Calculations on one CH4 molecule in non-crystalline SiO₂ (at the migration bottleneck of one glass model, inside a ring with 8 Si and 8 O members, centred 2.02 Å from the nearest atom before gas insertion, tightest contact 2.14 Å from guest H to host O) with transition-state theory on r2SCAN+rVV10 (remark: not checked against measurements; a learned potential made the glass; uncertain by an order of magnitude or more; a real film may be far more permeable) yield a log10 permeability coefficient (mol m⁻¹ s⁻¹ Pa⁻¹) for that cell at 25 °C, dilute gas of -41.3, a log10 permeability coefficient (mol m⁻¹ s⁻¹ Pa⁻¹) for that cell at 200 °C, dilute gas of -31.6, a log10 permeability coefficient (mol m⁻¹ s⁻¹ Pa⁻¹) for that cell at 400 °C, dilute gas of -26.6 and a log10 permeability coefficient (mol m⁻¹ s⁻¹ Pa⁻¹) for that cell at 900 °C, dilute gas of -21.4.